Compound; System; Functional; Remark; Result
amorphous Se0.68Sb0.32; -; r2SCAN+rVV10; "a learned potential made the glass; this method failed its lab check; its conductivities tend to be low"; "AF thermal conductivity at 100 K 0.148 W m⁻¹ K⁻¹; AF thermal conductivity at 150 K 0.157 W m⁻¹ K⁻¹; AF thermal conductivity at 200 K 0.160 W m⁻¹ K⁻¹; AF thermal conductivity at 250 K 0.162 W m⁻¹ K⁻¹; AF thermal conductivity at 400 K 0.164 W m⁻¹ K⁻¹; AF thermal conductivity at 500 K 0.164 W m⁻¹ K⁻¹"
amorphous BAlOx (B:Al = 58:42); -; r2SCAN meta-GGA; a learned potential made the glass; static dielectric constant 5.658
amorphous Se0.63Si0.27Sb0.1; -; r2SCAN+rVV10; a learned potential made the glass; "density ρ 3.635 g/cc; Young's modulus 15.092 GPa; average coordination number 2.647; mean bond distance 2.363 Å; formation energy E_f -0.346 eV/atom"
amorphous BCNH (atomic ratio B:C:N:H = 63:7:12:18, 1.759 g/cm3); -; r2SCAN+rVV10; a learned potential made the glass; "harmonic specific heat at 500 K 1.72 J/(g K); harmonic specific heat at 600 K 1.90 J/(g K)"
amorphous zinc-tin-oxygen (20 at.% Zn, 20 at.% Sn and 60 at.% O); Hf_{Sn} center; HSE06 hybrid DFT; "this method missed its lab check; a learned potential made the glass"; σ of the vertical level E − EV over sites, q = +1 → 0 0.40 eV
amorphous Te0.77Si0.23; -; r2SCAN+rVV10; "a learned potential made the glass; this method failed its lab check; its conductivities tend to be low"; "κAF(300 K) 0.113 W m⁻¹ K⁻¹; thermal diffusivity at 300 K 0.105 mm²/s"
amorphous Se0.87Te0.08Sb0.05; -; r2SCAN+rVV10; a learned potential made the glass; "electronic contribution to the dielectric constant 9.39; static dielectric constant 13.9"
amorphous Se0.63Sb0.23Ge0.09In0.05; -; r2SCAN+rVV10; a learned potential made the glass; "harmonic specific heat at 500 K 0.273 J/(g K); harmonic specific heat at 600 K 0.274 J/(g K)"